BaVS3 in Cmc21; PBEsol; ΔEf -1.5 eV atom⁻¹
NaRuO3 in R-3m; PBEsol; ΔEf -1.2 eV atom⁻¹